Compound	Space group	System	Functional	Remark	Result
Sn₃GeO₈	Cm, monoclinic	neutral vacancy on the Sn sublattice (site 2 of 3), calculated in a cell of 36 atoms	HSE06	-	calculated energy gap between occupied and unoccupied states 1.242 eV; net spin magnetisation per cell 4 μ_B; max. atomic spin moment m_s 0.758 μ_B
Sc₄SnBiN₂ (scandium tin bismuth nitride)	P6̄m2, hexagonal	P dopant on a N site, site fraction 1/8	HSE06	-	electronic density of states near the Fermi level (within about 0.4 eV) 0.359 states/eV per atom
SrNi3Si2	P63/mmc	neutral Ni vacancy (7-fold site), 36-atom cell, from the pure elements	PET-OMat-S (machine-learned potential)	-	ΔE_f 1.32 eV
MoSi2-type Ti2Pd	I4/mmm	Ru substituting for Ti, 1 in 18	GAM	-	electronic density of states near the Fermi level (within about 0.4 eV) 0.912 states/eV per atom
Sr-Sc-Sn compound SrScSn	-	thin film exposing the (100) face, approximately 7 Å thick, indexed in the unit cell of the ordered structure	PBEsol	-	lattice parameter along the a axis 4.772 Å; lattice parameter b 8.030 Å; average nearest-neighbor distance 3.066 Å; height difference Δz between the highest and lowest atoms 4.702 Å
silicon disulfide	P2₁/c, monoclinic	-	HSE06+D3(BJ)	-	electron effective mass 0.55 m_0
Zr3Ru4Ga	R-3m	In substituting for Ga, 1 in 4	PBEsol	-	ΔE_sub 0.58 eV
double perovskite Ba₂CaTeO₆	-	(1 1 0) face, 11.8 Å thick film	r2SCAN	-	calculated E_g^dir 2.999 eV
Ta-Rh compound Ta₅Rh	Cmmm, orthorhombic	(0 1 0) face, 20.3 Å thick film	r2SCAN+SOC	doubtful: it includes the strain energy of another functional's geometry	surface energy per unit area 3.00 J m-2
ZrNb₂N₃ (zirconium niobium nitride)	P6̄m2, hexagonal	S dopant on a N site (site 1 of 3), site fraction 1/24	r2SCAN	-	lattice parameter along the a axis 3.045 Å; c lattice constant 16.88 Å; doped-site bond distance d_avg, averaged over the 6 nearest neighbours 2.383 Å; relative variation of the volume per atom 2.011 %
B₂NP	P4̄m2, tetragonal	(1 0 0) face, 7.2 Å thick film	HSE06	-	calculated E_g^dir 1.572 eV
In₄Ag₃AuAs₈ (indium silver gold arsenide)	P1̄, triclinic	-	PET-MAD-S 1.6 (machine-learned potential)	doubtful: it relaxed to a cell whose proportions differ from the given one's by over 8%	G_Hill 18.69 GPa; aggregate Young's modulus Y (VRH) 48.93 GPa; frequency of the highest optical mode at Γ in the computed cell 256.7 1/cm; enthalpy of mixing ΔH_mix from the C2/m end members InAuAs₂ and InAgAs₂ -2.627 meV/atom; Poisson's ratio ν_H in the Hill approximation 0.309; speed of sound (longitudinal, polycrystalline) 3.070 km/s
Ba₃SrPo₄	Pm3̄m, cubic	-	WC	-	electron effective mass 0.35 m_0
barium magnesium fluoride	Cmc2₁, orthorhombic	(0 1 0) face, 14.6 Å thick film	HSE12	-	ionization energy 9.86 eV
Sr2CuO2Cl2	I4/mmm	I substituting for Cl, 1 in 10	r2SCAN+SOC	doubtful: it includes the strain energy of another functional's geometry	ΔE_sub 1.66 eV
Ti-Nb-Cu compound TiNb₂Cu	P4mm, tetragonal	neutral H interstitial defect, 32 atoms per supercell, pure elements as reference	PET-OMat-S (machine-learned potential)	-	ΔE_f -0.46 eV